DFT results

β-silicon nitride, Mg at the Si position paired with a N vacancy, charge -2, spin 1/2, on the N site with 3 Si at a mean 1.73 Å, about Cs symmetry, nucleus: Si with 3 N at 1.77 to 1.78 Å, 2.95 Å from the atom with the most spin | PBEsol on HSE06 geometries | net spin on the atom (in its Voronoi cell): 0.270 electrons
3C-SiC (space group F-43m), vacancy of C next to a vacancy of Si, 3C polytype, charge +1, spin 3/2, about C3v symmetry, nucleus: Si with 4 C at 1.88 to 1.89 Å, 4.61 Å from the atom with the most spin, mean of 6 alike | r2SCAN on HSE06 geometries (remark: a state with opposed spins is lower; not HSE06's ground state) | net spin on the atom (in its Voronoi cell): 0.007 electrons
diamond cubic Si (space group Fd-3m), Al on Si's site next to interstitial Ni, charge 0, spin 1/2, about Cs symmetry, nucleus: Si with 1 Ni at 2.31 Å, 3 Si at 2.34 to 2.37 Å and 1 Al at 2.56 Å, 2.31 Å from the atom with the most spin, mean of 2 alike | PBEsol on HSE06 geometries | net spin on the atom (in its Voronoi cell): 0.070 electrons
HfO2 (space group Pca21), vacancy of O, charge -1, spin 1/2, on the O site with 4 Hf at a mean 2.18 Å, about C1 symmetry, nucleus: Hf with 7 O at 2.03 to 2.26 Å, 5.86 Å from the atom with the most spin | HSE06 (remark: the electron may be partly the host's own) | net spin on the atom (in its Voronoi cell): 0.004 electrons | net d spin on the atom (in its PAW sphere): 0.003 electrons
α-quartz silica, F at the O position paired with an O vacancy, charge 0, spin 1/2, about C1 symmetry, nucleus: Si with 2 O at 1.65 Å and 1 Si at 2.40 Å, part of the defect and with the most spin | r2SCAN on HSE06 geometries | net spin on the atom (in its Voronoi cell): 0.597 electrons